DFT results

(110)-oriented cubic InCu2Mg surface (space group #225), film thickness 6.6 Å; DFT (PBEsol); specific surface energy 1.03 J/m^2
(100)-oriented tetragonal In3PtBa surface (space group #107), film thickness 4.8 Å; DFT (r2SCAN); specific surface energy 0.71 J/m^2